Simulation summary

Within r²SCAN, the (101) surface of WSi in P4/nmm is found to have a work function of 4.83 eV.
Within r²SCAN, a GaCoZr(30-32) slab in P-62m, #189 is found to have a work function of 4.05 eV.
a Zn$_{3}$Hf$_{2}$(170) slab in Cmcm, #63 was studied in r²SCAN, where its work function equals 4.23 eV.
The (10-12) surface of La3Bi2Se in P-3m1 was studied in r²SCAN, where its work function equals 3.10 eV.